freestanding Hf0.5Zr0.5O2 membrane with (001) faces and 8 cation layers, derived from the polar oIII polymorph (Pca2_1), c-axis polarization, plane-by-plane Hf/Zr alternation, 1×2 surface supercell, 1 extra O²⁻ on the positive surface and as many missing from the negative surface per 53 Å² by r2SCAN+rVV10 (remark: not checked against measurements) -> film-center polar displacement along the bulk polar direction divided by the bulk polar displacement 110 %, magnitude of the cation off-centring relative to the anions, parallel to the surface, at the centre of the film 0.008 Å, cation off-centering with respect to the anion sublattice in the middle of the film, toward the positive face 0.317 Å
freestanding HfO2 membrane with (010) faces and 6 cation layers, derived from the polar oIII polymorph (Pca2_1), P ∥ c, 1 × (O → 2 F) per face, 26 Å² cell by r2SCAN+rVV10 (remark: not checked against measurements) -> film-center polar displacement along the bulk polar direction divided by the bulk polar displacement 107 %, magnitude of the cation off-centring relative to the anions, parallel to the surface, at the centre of the film 0.309 Å, out-of-plane cation–anion polar displacement magnitude δ⊥ at the film center 0.000 Å